| crystal | method | Mg–C interatomic distance for the bond that reacts in the first reactant [angstrom] | Mayer bond index for the Mg-C bond that reacts in the first reactant | Hirshfeld charge of Mg in the first reactant [e] | length of the reacting H–Si bond in the second reactant [angstrom] | H–Si Mayer bond order in the second reactant (reacting bond) |
|---|---|---|---|---|---|---|
| the gas-phase silylation MgCp2 + SiH4 → Mg(SiH3)Cp + CpH | ωB97X-D3(BJ) | 2.32 | 1.33 | 0.49 | 1.48 | 0.96 |